DFT results

| Compound | Space group | System | Method | Remark | Result |
|---|---|---|---|---|---|
| (001)-oriented CrWO6 surface | No. 2 | nonmagnetic calculation | r2SCAN+U+rVV10 | - | surface energy 0.33 J/m² |
| K3WO5 | No. 15 | - | r2SCAN+U | - | volume 18.3 Å³ per atom |
| Ba2WO2N2 | P21/c | (010) surface | HSE06, with the vacuum from r2SCAN | - | ionisation energy by HSE06 at the most stable face 3.83 eV; electron affinity by HSE06 -0.29 eV |
| SrO | P63/mmc | - | HSE06 | - | net moment 0.00 μB per atom |
| Zr2Ga | No. 194 | O at an interstitial site (O_i) | r2SCAN | in a cell of 18 atoms | binding energy of one added O atom 4.29 eV; volume that one added O atom takes up 19.7 Å³ |
| Ag8In7CmTe12Se4 | No. 1 | - | r2SCAN+rVV10 | - | energy of formation -0.41 eV per atom |
| Sc3ZrAs4 | No. 221 | - | r2SCAN | - | energy of formation -1.53 eV per atom |
| In2TeO6 (indium tellurate) | No. 150 | - | HSE06 | - | theoretical least direct gap 3.16 eV; theoretical band gap with spin-orbit coupling 3.17 eV |
| YAcGaN3 | No. 15 | - | r2SCAN+rVV10 | - | density 7.81 g/cm³; energy above competing phases 102 meV/atom; cohesive energy 5.57 eV/atom |
| orthorhombic MnCoGe | - | neutral Co vacancy (V_Co), Co-rich | r2SCAN | - | defect formation energy 0.89 eV |
| Ba2MnO3 | Pnma | - | r2SCAN | - | bulk modulus 75 GPa |
| NaTiW3Si8N16 | No. 187 | - | r2SCAN+rVV10 | - | net moment 0.00 μB per atom |
| HoRh2P2 | No. 139 | - | r2SCAN | - | shear modulus 56 GPa; Young's modulus 152 GPa |
| Ag3Mg6ZnAl2Te12 | No. 121 | neutral Mg vacancy (V_Mg) | r2SCAN | - | change of the net moment by a vacancy 0.00 μB |
| CoRhSi | No. 62 | - | r2SCAN | - | shear modulus 93 GPa; Young's modulus 244 GPa |
| RbCu2TaS4 | C2/m | - | r2SCAN | - | volume 21.6 Å³ per atom |